Calculated properties

[ωB97M-V/SMD//B3LYP-D4 with 12 explicit outer waters] acid dissociation equilibrium [Cr(C₂H₈N₂)(H₂O)₄]³⁺ ⇌ [Cr(C₂H₈N₂)(OH)(H₂O)₃]²⁺ + H⁺ in water, ligand, in any protonation state: ethylenediamine (remark: this method missed its lab check; the method's mean absolute error on like measurements is 1.6 log units): pKa at 25 °C = 1.4, standard Gibbs energy of reaction at 25 °C = 8.3 kJ/mol